Simulation summary

crystal	method	remark	result
gas-phase reaction SiF4(AsH3) → SiF4 + AsH3	PBE0-D3(BJ)	a ligand is only loosely held	Si-As bond length to the leaving ligand in the reactant 3.820 Å; total Mayer-Wiberg bond order to the leaving ligand 0.03; net charge on the dissociating ligand in the undissociated reactant from Bader analysis 0.03 e; electronic dissociation energy to unrelaxed fragments 9 kJ mol⁻¹
gas-phase reaction SiCl2(AsH3) → SiCl2 + AsH3	PBE0-D3(BJ)	-	Si-As bond length to the leaving ligand in the reactant 2.653 Å; total Mayer-Wiberg bond order to the leaving ligand 0.56; compliance-based force constant of the bond that breaks 30 N/m; net charge on the dissociating ligand in the undissociated reactant from Bader analysis 0.15 e; electronic dissociation energy to unrelaxed fragments 51 kJ mol⁻¹